DFT results

(-111) facet of monoclinic HfO<sub>2</sub> with an added HCl loading of 10.7 per nm² on the formerly bare surface, recoil ejection of HCl from the surface, HCl with no covalent bonds to the surface and its Cl 2.95 Å below the highest atom, kicked as a whole along the outward normal with 0.4301 eV, 1.31 nm² cell, 0 K, single trajectory by r²SCAN molecular dynamics (remark: may be off, as the trajectory didn't conserve energy well) → backward pull on the HCl unit 34.3 fs into the trajectory 0.12 eV/Å, backward pull on the HCl unit 70.3 fs into the trajectory 0.09 eV/Å, backward pull on the HCl unit 107.8 fs into the trajectory 0.09 eV/Å, backward pull on the HCl unit 149.8 fs into the trajectory 0.07 eV/Å, backward pull on the HCl unit 194.8 fs into the trajectory 0.06 eV/Å, backward pull on the HCl unit 241.3 fs into the trajectory 0.06 eV/Å